K2AuP (#63) / perturbation theory (r²SCAN) / electronic permittivity, as AMSET was given it 6.1